Simulation summary

| compound | space group | case | functional | remark | result |
|---|---|---|---|---|---|
| Mo3Si | Pm-3n | dissolved Pd, rich limits set by the pure elements or spontaneous vacancies, ignoring other compounds | optB86b-vdW on r2SCAN geometries | the same calculation in r2SCAN missed its lab check; this route is in doubt | equilibrium activation energy of diffusion by Mo vacancies, from its most stable site (Mo-rich) 5.22 eV; equilibrium activation energy of diffusion by Mo vacancies, from its most stable site (Si-rich) 3.55 eV |
| dimolybdenum carbide | Pbcn | Li solute, chemical-potential range limited by precipitation of the pure elements or by vacancies forming spontaneously, without other compounds as competing phases | optB86b-vdW on r2SCAN geometries | the same calculation in r2SCAN missed its lab check | equilibrium activation energy of diffusion by Mo vacancies, from its most stable site (Mo-rich) 5.36 eV; equilibrium activation energy of diffusion by Mo vacancies, from its most stable site (C-rich) 5.08 eV |